DFT results

BaTa2O6 in P-31m, No. 162 / HSE / theoretical Eg 5.96 eV; vs expt.: BaTa2O6 (orthorhombic): band gap 4.1 eV
Na3AsF6 in Aem2, No. 39 / the learned potential PET-MAD, at its own relaxed structure and not DFT's / mean atomic volume of the MLFF-optimized structure 14.06 Å³ per atom / MLFF-predicted E_form after MLFF relaxation -2.671 eV/atom / formation energy with respect to competing phases, with relaxations and energies from the same ML interatomic potential 25 meV per atom
BeB in Pm-3m, No. 221, no spin / GGA-PBE / mass density 2.39 g/cm3 / E_coh 4.29 eV/atom / DOS at EF 0.18 per eV per atom
RhTe8 in P-1, No. 2 / r2SCAN+rVV10 / mass density 6.80 g/cm3 / E_coh 2.95 eV/atom / DOS at EF 0.41 per eV per atom
Pb2ScTaO6 in R3, No. 146 / r2SCAN+rVV10 / mass density 9.12 g/cm3 / E_coh 6.24 eV/atom
K2CoF6 in Fm-3m, No. 225 / r2SCAN+U (remark: the magnetic order is undecided) / magnetic moment per atom 0.11 μ_B/atom
pyrite-type MgSe2 / GGA-PBE / formation enthalpy -0.83 eV/atom
GdPtAg in Pnma, No. 62 / r²SCAN / formation enthalpy -0.82 eV/atom
LuCrO4 in I4_1/amd, No. 141 / r²SCAN / formation enthalpy -2.79 eV/atom
CsGaTeSe in Immm, No. 71 / HSE / theoretical smallest direct band-gap energy Eg,dir 2.33 eV
KNiO2 in C2/m, No. 12, double counting: following, kelvin: 600 / PBEsol+DMFT at 600 K, paramagnetic / PM-phase electronic gap within DMFT 0.3 eV / largest dynamically screened local magnetic moment along a single axis in the paramagnetic phase (DMFT) 1.0 Bohr magnetons / maximum root-mean-square z component of the instantaneous local moment in DMFT 1.36 Bohr magnetons
Cs2CoAlO4 in C2, No. 5 / r2SCAN+U / atomic volume 17.4 Å³ per atom
CaMg3 in Pm-3m, no spin / GGA-PBE / mass density 1.73 g/cm3 / E_coh 1.64 eV/atom / DOS at EF 0.64 per eV per atom
LiNi3B2 in Cccm, No. 66 / GGA-PBE / formation enthalpy -0.30 eV/atom
Ba2La2Cu2ZnSiO10 in Fmm2, No. 42 / r²SCAN / formation enthalpy -2.54 eV/atom
MnCN2 in R-3m, No. 166, transition: Néel / r2SCAN fit to orders, mean field / MFA antiferromagnetic transition temperature T_N by energy-mapping analysis 141 K